{"compound": "interstitial O atom in the vicinity of the a-HfO₂/a-In₂O₃ interface", "system": "3.4 Å into the amorphous HfO2 from interface 2, bonded to 3 Hf + 1 O at charge 0, bonded to 3 Hf at charge -2", "method": "HSE06", "remark": "one site in one model; a metastable level; its depth differs with its charge; this method missed its lab check; includes rebonding", "vertical level above valence band of amorphous In2O3 (charge -2 to -1) [eV]": 0.64, "relaxation energy after the vertical transition (charge -2 to -1) [eV]": 1.33, "mass-weighted displacement ΔQ between the charge states (-1/-2) [amu^½ Å]": 10.9}